Computed values

monoclinic CoSbS (P21/c) was studied in OFR2 (remark: doubtful: the average over energy may be far from the value at the Fermi level itself, and can even change the other way), where its density of states within about 0.4 eV of the Fermi level equals 0.222 states/eV per atom.
Within HSE06, the Sc_Zr defect in tetragonal ZrIr2Pd (P4/mmm) (1 in 8) is found to have a density of states within about 0.4 eV of the Fermi level of 0.502 states/eV per atom.
Within r2SCAN, the In_Sn defect in tetragonal La9ScSn2 (P4/mmm) (1 in 4) is found to have a density of states within about 0.4 eV of the Fermi level of 1.270 states/eV per atom.
hexagonal Zr6FeGaSn (P-6) was studied in LDA (remark: doubtful: the average over energy may be far from the value at the Fermi level itself, and can even change the other way), where its density of states within about 0.4 eV of the Fermi level equals 1.070 states/eV per atom.
TaW3SSe7 (P3m1) was studied in r2SCAN+rVV10, where its density of states within about 0.4 eV of the Fermi level equals 0.198 states/eV per atom.
Within LDA, trigonal Zr3S2Te4 (P3m1) is found to have a density of states within about 0.4 eV of the Fermi level of 0.356 states/eV per atom.
Within HSE06, the Y_La defect (13-fold site) in orthorhombic Mg4La2RhAg (Amm2) (1 in 8) is found to have a density of states within about 0.4 eV of the Fermi level of 0.480 states/eV per atom.
Within optB88-vdW, a neutral Al vacancy in IrCuAl2 (Fm-3m) (32-atom cell) is found to have a density of states within about 0.4 eV of the Fermi level of 0.353 states/eV per atom.
Pb substituting for Zr (site 1 of 4) in HfZr4MoN6 (P3m1) (1 in 16) was studied in optB88-vdW, where its density of states within about 0.4 eV of the Fermi level equals 0.386 states/eV per atom.
orthorhombic Mn2IrRh2PtAlGa (I212121) was studied in LDA, where its density of states within about 0.4 eV of the Fermi level equals 0.453 states/eV per atom, its spin polarisation near the Fermi level equals 31.12 % and its largest spin moment on one atom equals 3.456 μB.
Within PBEsol, the N_B defect in alpha-MoB2 (12.5% N) is found to have a density of states within about 0.4 eV of the Fermi level of 0.342 states/eV per atom.
Within r2SCAN, the Cr_Ni defect in rhombohedral NiB2VO6 (R-3) (1 in 4) (remark: not the ground state; doubtful: the run may have ended in a false, metastable or unconverged electronic or spin state) is found to have a density of states within about 0.4 eV of the Fermi level of 0.192 states/eV per atom and a spin polarisation near the Fermi level of 99.99 %.
A neutral La-on-Pt antisite (next to 1 Ir and 6 La) in La6IrCoPt2 (R3) (30-atom cell) was studied in AM05, where its density of states within about 0.4 eV of the Fermi level equals 0.938 states/eV per atom.
The Bi_Te defect (next to 2 Ge, 3 In and 1 Sn) in monoclinic In2SnGeTe4 (P2/m) (6.25% Bi) was studied in r2SCAN, where its density of states within about 0.4 eV of the Fermi level equals 0.389 states/eV per atom.
The Ni_Pd defect (next to 1 In, 6 Pd and 7 Ti) in trigonal Ti2Pd3In (P-3m1) (1 in 18) was studied in r2SCAN+rVV10, where its density of states within about 0.4 eV of the Fermi level equals 0.826 states/eV per atom.
Within optB88-vdW, tetragonal SrMgPt2Zn (I-4m2) is found to have a density of states within about 0.4 eV of the Fermi level of 0.352 states/eV per atom.